[HSE06 hybrid DFT] orthorhombic PdHgRh2O6 (Cmmm, no. 65): density of states within about 0.4 eV of the Fermi energy = 0.248 states/eV per atom
[r2SCAN+D3(BJ)] Zr2RuGe2 (P4/mbm): cell volume per atom = 17.2 Å3/atom
[DFT-LDA] BaCdS2 (Pnma), (001) surface, 6.9 Å film: surface energy σ = 0.65 J m⁻²
[HSE03] Mg2RhSi (P63/mmc), (11-20) surface, 10.4 Å film: density of states within about 0.2 eV of the Fermi energy = 0.318 states/eV per atom
[HSE06 hybrid DFT] cubic CuAl2O4 (Fd-3m, no. 227): maximum atom-resolved spin moment = 0.823 μB
[DFT (PBEsol)] Nb2Mn3Rh (P63/mmc), Ru substituting for Rh, 1 in 6: ΔE_sub = 0.35 eV
[AM05] CsCl-type RuAl: density of states within about 0.4 eV of the Fermi energy = 0.768 states/eV per atom
[r2SCAN+SOC] tetragonal Ca5Ag (P4/mmm, no. 123), (1 0 1) facet, 11.0 Å film: density of states within about 0.2 eV of the Fermi energy = 1.184 states/eV per atom
[PET-OMat-S (machine-learned potential)] trigonal InGaP2 (P3m1, no. 156): cell volume per atom = 23.6 Å3/atom
[r2SCAN meta-GGA] rhombohedral In3Al2PSb4 (R3m, no. 160), tin replacing antimony (Sn_Sb) (site 2 of 4), 1 in 16 (remark: doubtful: the moment doesn't fit the electron count, so bands are partly filled on this k-mesh): net magnetic moment of the simulation cell (spin only) = 0.556 μB, maximum atom-resolved spin moment = 0.105 μB
[HSE06 hybrid DFT] monoclinic Cd2HgS3 (Cc, no. 9), silver replacing mercury (Ag_Hg), 1 in 6: calculated largest energy gap near the Fermi level = 1.435 eV, calculated occupied-unoccupied gap = 0.000 eV
[r2SCAN+rVV10] trigonal NbMo3Se6Te2 (P3m1, no. 156), neutral tellurium vacancy (V_Te) (site 2 of 2), 36-atom cell, from the pure elements: E_form = 2.49 eV
[HSE06 hybrid DFT] K2Li2SnTe4, (110) film, about 9 Å thick (on the ordered crystal's own axes), with Se for the outermost Te: calculated electronic band gap = 2.33 eV
[DFT (PBEsol)] monoclinic In3P2As (C2, no. 5), (1 0 0) facet, 6.3 Å film: surface energy σ = 0.68 J m⁻²
[HSE06 hybrid DFT] tetragonal Li2AgAsS4 (I-42m, no. 121), (1 0 0) facet, 11.1 Å film: mean distance to the closest neighbouring atom = 2.243 angstrom, film thickness (nucleus to nucleus) = 11.18 angstrom, minimum atomic pair distance r_min = 2.117 angstrom
[MS1] monoclinic Pt5Ag6 (C2/m, no. 12): density of states within about 0.4 eV of the Fermi energy = 0.530 states/eV per atom